trigonal Ga4P3N (P3m1, No. 156) by PET-OMAD-S (machine-learned potential) (remark: doubtful: the cell and its end members may not have kept one structure) -> mixing enthalpy with respect to P63mc GaN and P63mc GaP 172.6 meV per atom